orthorhombic Cu2Rb2STe (#38), N dopant on a S site, 1 in 6 by DFT-PBEsol => total magnetic moment per cell 1 μB, maximum local spin moment 0.407 μB